DFT results

Formula	System	Theory	Remark	Apparent activation energy relative to the separated reactants [eV]	Reaction energy from the separated reactants to the adsorbed products [eV]	ΔE, separated reactants → separated products [eV]
bare tungsten(110)	reaction [C2H5S]* + MoCl5 → Cl* + [C2H5S]MoCl4 at a full inhibitor layer of ethanethiol (bound by EtSH → C2H5S* + ½ H2; 6.1 per nm²), 1.48 nm² supercell	r2SCAN+rVV10	not checked against measurements	-0.19	-0.40	1.08